Calculated properties

crystal  case  theory  remark  +2/+1 trap level above the valence band edge of 4H-SiC [eV]  +2/+1 ionization level below the CBM of 4H-SiC [eV]  thermodynamic charge-state transition energy (+2/+1) measured from the valence band top of amorphous SiO<sub>2</sub> [eV]  conduction band minimum of amorphous SiO<sub>2</sub> minus the (+2/+1) charge transition level [eV]  +1/0 trap level above the valence band edge of 4H-SiC [eV]  +1/0 ionization level below the CBM of 4H-SiC [eV]
interstitial C atom close to the interface between SiO<sub>2</sub> and 4H-SiC(11-20)  a-SiO<sub>2</sub>, distance to interface 1 = 4.7 Å, q = +2: bonds to 2 O + 1 Si, q = -2: bonds to 1 O + 2 Si  HSE06  one site in one model; a metastable level; includes a wider rearrangement of the stack; the defect moves or rebonds away from this site; not converged with the cell's size; this method missed its lab check  2.39  0.75  4.69  2.78  0.66  2.48